compound & space group & case & method & remark & E$_{vac}$ − E$_F$ [eV] \\
\hline
Al2AsSb & R3m & (11-20) surface, 6.2 Å film & PBEsol & doubtful & 5.08 \\
Hf$_2$Sn$_2$Se$_5$S$_3$ & - & 2D slab & PBE & doubtful & 6.36 \\